Calculated properties

[transition-state theory on ωB97M-V//r2SCAN+rVV10 with a CCSD(T) cluster correction] otherwise hydrogen-terminated Si(001) 2x1 surface, reaction Cl* + H* → HCl(g) (recombinative desorption; both atoms leave one Si atom) with both atoms from the first of two neighbouring top atoms that aren't dimerised (SiH-Cl and SiH-H), 2.36 nm² cell (remark: r2SCAN+rVV10 missed its lab check on barriers): log10 of the rate constant of crossing the barrier in s⁻¹ (400 °C) = -7.7, log10 of the rate constant of crossing the barrier in s⁻¹ (600 °C) = -2.8, log10 of the rate constant of crossing the barrier in s⁻¹ (800 °C) = 0.4, log10 of the rate constant of crossing the barrier in s⁻¹ (1000 °C) = 2.5
[transition-state theory on HSE06-D3(BJ)//r2SCAN+rVV10 with a ωB97M-V cluster correction] a-SiO2 surface with OH coverage of 4.1 nm⁻², etch step (*O)3SiF + HCl(g) + H2O(g) → (*O)2SiClF + *OH + H2O(g) (HCl breaking the Si-O back bond, with H2O as the proton's relay), at the Si that starts bonded to F at 1.58, O at 1.60, O at 1.61 and O at 1.63 Å, whose 1.63 Å bond breaks, 1.45 nm² cell (remark: r2SCAN+rVV10 missed its lab check on barriers; a lower path may exist; one patch of a glass that a learned potential made; one site of one small amorphous model; the reference surface relaxed to a lower form; the surface is metastable, as it has a lower form): log10 of the rate constant of crossing the barrier in s⁻¹ (from the adsorbed state, 25 °C) = -5.8, log10 of the rate constant of crossing the barrier in s⁻¹ (from the adsorbed state, 250 °C) = 2.2, log10 of the rate constant of crossing the barrier in s⁻¹ (from the adsorbed state, 600 °C) = 6.5